Task: estimate the HSE06 on r²SCAN geometries result for interstitial Ru in amorphous Nb2O5 (charge 0, mean over cells) (remark: not checked against measurements; a learned potential made the glass).
Answer: activation barrier for moving 10 Å from the ground-state site 2.27 eV